Simulation summary

| Compound | System | Theory | Remark | log10 of net reaction events per site per second at 250 °C, disregarding competing reactions | log10 of net reaction events per site per second at 400 °C, disregarding competing reactions | log10 of net reaction events per site per second at 550 °C, disregarding competing reactions |
|---|---|---|---|---|---|---|
| hydroxylated monoclinic HfO2(-111), with 2.3 terminal OH and 2.3 bridging OH per nm² | reaction O-H* + MoO2Cl2 → O-MoO2Cl* + HCl at a full inhibitor layer of (dimethylamino)trimethylsilane (bound by SiMe3(NMe2) + H* → SiC3H9* + C2H7N; 3.1 per nm²), 1.31 nm² cell, gas at 10 Pa | transition-state theory on ωB97M-V//r2SCAN+rVV10 | not checked against measurements; from a constrained structure, not a true saddle; the products lie above the transition state; with estimated vibrations | -10.9 | -8.3 | -6.7 |